Calculated properties

At the HSE level, the (11-20) facet of Ga3N2P [P3m1, No. 156] (slab thickness = 6.8 Å) shows an ionization potential (IP) of 5.64 eV.

At the vdW-DF-cx level, HfTa4CN3 [Cm] (remark: doubtful: it includes the strain energy of another functional's geometry) shows a HfTa4N4–HfTa4C4 mixing energy (I4/m endmembers as reference) of 1.671 meV/atom.

According to BEEF-vdW, neutral Ge on the Pt site (next to 3 Ge, 5 Pt and 2 Si) in Pt6Ge3Si [C2/m, No. 12] (periodic cell with 30 atoms) has a DOS near E_F (about ±0.4 eV) of 0.345 states/eV per atom.

At the r²SCAN level, Ti3Si4C7 [R3m, No. 160] shows a calculated widest DOS gap near the Fermi level E_F of 1.061 eV and a calculated E_gap (HOMO-LUMO) of 1.061 eV.

At the OFR2 level, neutral Hf on the Ti site in Hf3Ti2Sb3 [P63/mcm, No. 193] (relative to the pure elements, supercell of 32 atoms) (remark: doubtful: it includes the strain energy of another functional's geometry) shows a defect formation energy of 0.23 eV.

At the LDA (VWN) level, a neutral Ru-site vacancy in RuIr3 [P4/mmm, No. 123] (periodic cell with 32 atoms) shows a DOS near E_F (about ±0.4 eV) of 0.975 states/eV per atom.

According to PBEsol+D3, a Sb-for-S substitution (site 3 of 8) in Mg2HgZn5S8 [P3m1, No. 156] (substitution level 1/24) (remark: doubtful: the moment doesn't fit the electron count, so bands are partly filled on this k-mesh) has a calculated widest DOS gap near the Fermi level E_F of 0.928 eV and a calculated E_gap (HOMO-LUMO) of 0.000 eV.

At the CHGNet 0.3.0 (machine-learned potential) level, FeCo3Si2 [C2/m, No. 12] shows a V/N of 10.9 Å³/atom.

At the r2SCAN+SOC level, a neutral Hf-site vacancy in HfZrCSb [P-3m1, No. 164] (relative to the pure elements, supercell of 32 atoms) (remark: doubtful: it includes the strain energy of another functional's geometry) shows a defect formation energy of 3.63 eV.

According to r²SCAN, a neutral Zn-site vacancy in Nb2Rh3Zn [P4/mmm, No. 123] (relative to the pure elements, supercell of 24 atoms) has a defect formation energy of 2.26 eV.

At the GGA-PBEsol level, neutral Ni on the Fe site (7-fold site) in Y3Fe8Ni [R-3m, No. 166] (periodic cell with 36 atoms) shows an average nearest-neighbor outward relaxation at the defect site of 0.018 Å and a largest atomic shift in the host crystal of 0.041 Å.

At the HSE level, a Si-for-Ir substitution in NbIr3 [Pm-3m, No. 221] (substitution level 1/24) shows a DOS near E_F (about ±0.4 eV) of 0.259 states/eV per atom.